Simulation summary

## BaZnBe2O4 in P-62c, hexagonal
r²SCAN results
modulus of rigidity (G): 70 GPa
modulus of elasticity in tension: 179 GPa

## Sr6UO8 in Fm-3m
r²SCAN results
modulus of rigidity (G): 53 GPa
modulus of elasticity in tension: 133 GPa

## HfZr5C5 in Cm
r²SCAN results
modulus of rigidity (G): 151 GPa
modulus of elasticity in tension: 359 GPa

## Y2Zr2N3 in C2/m
PBEsol results
modulus of rigidity (G): 106 GPa
modulus of elasticity in tension: 261 GPa

## chalcopyrite ZnGeAs2
r²SCAN results
modulus of rigidity (G): 44 GPa
modulus of elasticity in tension: 109 GPa

## TmPd15In4 in P4/mmm, tetragonal
r²SCAN results
modulus of rigidity (G): 44 GPa
modulus of elasticity in tension: 120 GPa

## Hf2Al4C5 in R-3m, rhombohedral
r²SCAN results
modulus of rigidity (G): 144 GPa
modulus of elasticity in tension: 348 GPa

## Ca2V2O7 in P21/c, monoclinic
r²SCAN results
modulus of rigidity (G): 30 GPa
modulus of elasticity in tension: 78 GPa

## Ti2NbC3 in P-3m1, trigonal
r²SCAN results
modulus of rigidity (G): 207 GPa
modulus of elasticity in tension: 498 GPa

## InNb2O6 in C2/m
r²SCAN results
modulus of rigidity (G): 51 GPa
modulus of elasticity in tension: 128 GPa

## Nb3MoRu in Cmcm, orthorhombic
r²SCAN results
modulus of rigidity (G): 98 GPa
modulus of elasticity in tension: 257 GPa

## CuZn18W17N36 in P3m1, trigonal
r²SCAN results
modulus of rigidity (G): 108 GPa
modulus of elasticity in tension: 285 GPa

## Mo8Ga41 in R-3, rhombohedral
r²SCAN results
modulus of rigidity (G): 48 GPa
modulus of elasticity in tension: 125 GPa

## Zr3Ge2 in P4/mbm, tetragonal
r2SCAN+rVV10 results
modulus of rigidity (G): 88 GPa
modulus of elasticity in tension: 216 GPa

## SrPdAl6 in P4/mmm, tetragonal
r²SCAN results
modulus of rigidity (G): 46 GPa
modulus of elasticity in tension: 116 GPa

## Pb3CdSe4 in R-3m, rhombohedral
r2SCAN+rVV10 results
modulus of rigidity (G): 25 GPa
modulus of elasticity in tension: 65 GPa